According to r2SCAN, a neutral Mo-on-P antisite (site 3 of 6) in WMo3P6As2 in Cm (36-atom cell, from the pure elements) has a formation enthalpy of 2.75 eV.